Calculated properties

Within r2SCAN meta-GGA, coesite (silicon dioxide) (space group C2/c) is found to have an avg. distance from Si to its 4 NNs of 1.615 angstrom.
Within HISS+SOC, a sheet of Pt3Se4Te2 (space group Cm) (1 layer thick) is found to have a calculated band gap E_g of 1.37 eV.
A (111) film of Pt3Co (film thickness ~11 Å) was studied in HSE06 hybrid DFT, where its net magnetization equals 0.79 μB per atom.
Within r2SCAN meta-GGA, a neutral missing Y atom (V_Y) (site 2 of 3) in ordered Y3Sc0.5Al0.5N4 (space group R-3m) (48-atom supercell) is found to have a mean outward displacement of first-shell atoms from the defect site of 0.179 angstrom and a maximum change in position of a host atom of 0.183 angstrom.
Within GGA-PBEsol, Y8Ge3Se5 (space group R-3m) is found to have an atomic volume of 23.8 Å3/atom.
Zn2Cu7 (space group P-62m) was studied in r2SCAN meta-GGA, where its ΔH_f equals -0.02 eV per atom.
Cu2Pt9Ti (space group P4/mmm) was studied in MS-B86bl, where its density of states N(E) averaged over approximately E_F ± 0.4 eV equals 0.870 states/eV per atom.
GaAl5Co5 (space group Imm2) was studied in OFR2, where its density of states N(E) averaged over approximately E_F ± 0.4 eV equals 0.444 states/eV per atom.
The (100) surface of RbCrCl3 (space group C2/c) (12.0 Å film) was studied in vdW-DF2 (remark: not the ground state), where its largest single-site spin moment (m_max) equals 3.834 μ_B.
A Ge-for-Sn substitution (Ge_Sn) in SnGa2Ti5 (space group Fmmm) (substituted fraction x = 1/4) was studied in HSE06 hybrid DFT, where its ΔE_sub equals -0.77 eV.
Within r2SCAN meta-GGA, ReAgKBrCl5 (space group P1) is found to have a largest single-site spin moment (m_max) of 2.469 μ_B, a KAgReCl6–KAgReBr6 mixing energy (P312 endmembers as reference) of -1.075 meV/atom and a direction-averaged hole mass m_h (harmonic mean) of 2.700 m₀.
A Sn-for-Cu substitution (Sn_Cu) in AlCuAu2Te4 (space group I-42m) (substituted fraction x = 1/4) was studied in r2SCAN meta-GGA, where its cell parameter a equals 6.098 angstrom, its c lattice constant equals 12.66 angstrom, its mean dopant-site bond length (CN = 4) equals 2.833 angstrom and its relative change in volume per atom equals 2.957 %.